First-principles data

HSE06 run on nitrogen incorporated in place of oxygen in a low-density amorphous InGaZnO4 network (mass density 4.75 g/cm³), at an O site originally bonded to Ga at 1.83 Å, In at 2.10 Å, In at 2.21 Å (remark: a learned potential made the glass; not checked against measurements, and a related check on crystals missed; the RPA puts such levels lower in energy; one site in one model) finished: (-/+) thermodynamic transition level below the conduction band edge = 1.12 eV